## WSSe, nanosheet
DFT-PBE results
min. optical phonon freq. at Γ (imag. as negative): 197.0 cm^-1

## WTa3Si4C8 (I-4m2)
PET-OMAD-S (machine-learned potential) results
min. optical phonon freq. at Γ (imag. as negative): 78.40 cm^-1

## SnPtTe4 (P3m1)
PBE+D3(BJ) results
min. optical phonon freq. at Γ (imag. as negative): 30.97 cm^-1

## GeSSe, nanosheet, isotropic in-plane strain of -1%
MACE-MPA-0 (machine-learned potential) results
min. optical phonon freq. at Γ (imag. as negative): 126.4 cm^-1

## ZnSrSi3 (I4mm)
DFT (r2SCAN) results
min. optical phonon freq. at Γ (imag. as negative): 111.4 cm^-1

## LiAgSbNbO6 (R3)
SevenNet-l3i5+D3(BJ) (machine-learned potential) results
min. optical phonon freq. at Γ (imag. as negative): 83.54 cm^-1

## TaS2, nanosheet
DFT (r2SCAN) results
min. optical phonon freq. at Γ (imag. as negative): 225.8 cm^-1

## K2TaNbO6 (P4/mmm), +4.5% uniaxial strain along [100]
PET-OMat-S (machine-learned potential) results
min. optical phonon freq. at Γ (imag. as negative): -356.1 cm^-1

## Ga2PtLi (Fm-3m)
PET-OMAD-S (machine-learned potential) results
min. optical phonon freq. at Γ (imag. as negative): 137.7 cm^-1

## CrMoSe6 (Fm-3m)
PET-OMat-S (machine-learned potential) results
min. optical phonon freq. at Γ (imag. as negative): -181.7 cm^-1

## InBN2 (P3m1)
DFT-PBEsol results
min. optical phonon freq. at Γ (imag. as negative): 179.9 cm^-1

## ordered Ge0.875Si0.125 (Pmm2), biaxial ε∥ = +3%, (100) plane
Tersoff (force field) results
min. optical phonon freq. at Γ (imag. as negative): 108.9 cm^-1